DFT results

compound; symmetry; case; functional; remark; result
trigonal tellurium; P3₁21, #152; interstitial carbon atom, with the pure elements as reservoirs; rev-vdW-DF2 with HSE06 band edges; "an unsure finite-size correction; a lower state may be missing; not checked against measurements"; "formation energy with Fermi level in mid gap 4.18 eV; most stable charge with Fermi level in mid gap 0.00 e"
cubic ordered In₀.₇₅Al₀.₂₅As; P4̄3m, #215; copper replacing indium, an ordered alloy, with the pure elements as reservoirs; rev-vdW-DF2 with HSE06 band edges; not checked against measurements; "formation energy with Fermi level in mid gap 1.54 eV; most stable charge with Fermi level in mid gap -1 e"
baddeleyite (zirconium dioxide); -; arsenic replacing zirconium, with the pure elements as reservoirs; HSE06; "a hybrid suits this metal reservoir poorly; not checked against measurements"; "formation energy with Fermi level in mid gap 8.19 eV; most stable charge with Fermi level in mid gap -1 e; formation energy with Fermi level at valence band top (charge +1) 6.08 eV; formation energy with Fermi level at valence band top (charge -1) 10.82 eV"
4H-silicon carbide; P6₃mc, #186; lead replacing silicon, on the 2b site with 4 C neighbours at a mean 1.89 Å, with the pure elements as reservoirs; r²SCAN with HSE06 band edges; "not converged with the cell's size; not checked against measurements"; "formation energy with Fermi level in mid gap 4.93 eV; most stable charge with Fermi level in mid gap 0.00 e"
anatase titanium dioxide; I4₁/amd, #141; gallium replacing titanium, with the pure elements as reservoirs; r²SCAN with HSE06 band edges; not checked against measurements; "formation energy with Fermi level in mid gap 5.30 eV; most stable charge with Fermi level in mid gap -1 e"
monoclinic arsenic selenide; P2₁/c, #14; antimony replacing selenium, on the 4e site with 2 As neighbours at a mean 2.45 Å, with the pure elements as reservoirs; r²SCAN+rVV10 with HSE06 band edges; not checked against measurements; "formation energy with Fermi level in mid gap 1.12 eV; most stable charge with Fermi level in mid gap 0.00 e"
B-tantala; C2/c, #15; copper replacing tantalum, with the pure elements as reservoirs; r²SCAN with HSE06 band edges; not checked against measurements; "formation energy with Fermi level in mid gap 10.13 eV; most stable charge with Fermi level in mid gap -3 e"
HfZrO4; Cmmm; Sb on Zr's site, with the pure elements as reservoirs; HSE06; "a hybrid suits this metal reservoir poorly; not checked against measurements"; "formation energy with Fermi level in mid gap 6.57 eV; most stable charge with Fermi level in mid gap 1 e; formation energy with Fermi level at valence band top (charge +1) 3.91 eV; formation energy with Fermi level at valence band top (charge -1) 10.95 eV"
aluminum antimonide; -; interstitial nitrogen atom, with the pure elements as reservoirs; r²SCAN+rVV10 with HSE06 band edges; "a lower state may be missing; not checked against measurements"; "formation energy with Fermi level in mid gap 1.33 eV; most stable charge with Fermi level in mid gap -1 e"
aluminum nitride; -; interstitial manganese atom, with the pure elements as reservoirs; r²SCAN with HSE06 band edges; "a lower state may be missing; not checked against measurements"; "formation energy with Fermi level in mid gap 6.01 eV; most stable charge with Fermi level in mid gap 1 e"
2H-tungsten disulfide; P6₃/mmc, #194; interstitial titanium atom, with the pure elements as reservoirs; rev-vdW-DF2 with HSE06 band edges; "a lower state may be missing; not checked against measurements"; "formation energy with Fermi level in mid gap 1.87 eV; most stable charge with Fermi level in mid gap 1 e"
cubic ordered InAs₀.₂₅P₀.₇₅; P4̄3m, #215; interstitial ruthenium atom, an ordered alloy, with the pure elements as reservoirs; rev-vdW-DF2 with HSE06 band edges; "a lower state may be missing; not checked against measurements"; "formation energy with Fermi level in mid gap 3.15 eV; most stable charge with Fermi level in mid gap 2 e"
tetragonal ordered Ge₀.₂₅Si₀.₇₅; P4̄m2, #115; interstitial hydrogen atom, an ordered alloy, with the pure elements as reservoirs; r²SCAN with HSE06 band edges; "a lower state may be missing; not checked against measurements"; "formation energy with Fermi level in mid gap 1.36 eV; most stable charge with Fermi level in mid gap 1 e"
3R-MoS2; R3m; interstitial Ta, with the pure elements as reservoirs; r²SCAN+rVV10 with HSE06 band edges; "a lower state may be missing; not checked against measurements"; "formation energy with Fermi level in mid gap 2.68 eV; most stable charge with Fermi level in mid gap 1 e"
rutile GeO2; P42/mnm; Al on Ge's site, with the pure elements as reservoirs; rev-vdW-DF2 with HSE06 band edges; not checked against measurements; "formation energy with Fermi level in mid gap -3.01 eV; most stable charge with Fermi level in mid gap -1 e"
rhombohedral indium gallium zinc oxide; R3m, #160; potassium replacing gallium, with the pure elements as reservoirs; HSE06; not checked against measurements; "formation energy with Fermi level in mid gap 6.78 eV; most stable charge with Fermi level in mid gap -2 e; formation energy with Fermi level at valence band top (charge 0) 8.02 eV; formation energy with Fermi level at valence band top (charge -1) 8.31 eV; formation energy with Fermi level at valence band top (charge -2) 9.82 eV"
cubic STO; Pm3̄m, #221; iron replacing strontium, with the pure elements as reservoirs; rev-vdW-DF2 with HSE06 band edges; not checked against measurements; "formation energy with Fermi level in mid gap 5.62 eV; most stable charge with Fermi level in mid gap 1 e"
indium phosphide; -; selenium replacing phosphorus, with the pure elements as reservoirs; HSE06; not checked against measurements; "formation energy with Fermi level in mid gap -0.69 eV; most stable charge with Fermi level in mid gap 1 e; formation energy with Fermi level at valence band top (charge +1) -1.40 eV"
zinc selenide; -; interstitial tungsten atom, with the pure elements as reservoirs; r²SCAN with HSE06 band edges; "a lower state may be missing; not checked against measurements"; "formation energy with Fermi level in mid gap 5.28 eV; most stable charge with Fermi level in mid gap 2 e"
orthorhombic GeAsSe; Pnna, #52; antimony replacing selenium, with the pure elements as reservoirs; rev-vdW-DF2 with HSE06 band edges; not checked against measurements; "formation energy with Fermi level in mid gap 1.42 eV; most stable charge with Fermi level in mid gap 0.00 e"
rutile SnO2; P42/mnm; interstitial K, with the pure elements as reservoirs; rev-vdW-DF2 with HSE06 band edges; "a lower state may be missing; not checked against measurements"; "formation energy with Fermi level in mid gap 2.63 eV; most stable charge with Fermi level in mid gap 1 e"
alpha-silicon nitride; -; indium replacing silicon, on the 6c site with 4 N neighbours at a mean 1.74 Å, with the pure elements as reservoirs; rev-vdW-DF2 with HSE06 band edges; "not converged with the cell's size; not checked against measurements"; "formation energy with Fermi level in mid gap 4.15 eV; most stable charge with Fermi level in mid gap -1 e"
zinc-blende Ge₀.₅Si₀.₅; -; potassium replacing silicon, with the pure elements as reservoirs; r²SCAN with HSE06 band edges; "not converged with the cell's size; not checked against measurements"; "formation energy with Fermi level in mid gap 3.93 eV; most stable charge with Fermi level in mid gap 0.00 e"
tetragonal BTO; -; yttrium replacing barium, with the pure elements as reservoirs; rev-vdW-DF2 with HSE06 band edges; "the perfect host is probably unstable at 0 K; not checked against measurements"; "formation energy with Fermi level in mid gap -1.65 eV; most stable charge with Fermi level in mid gap 1 e"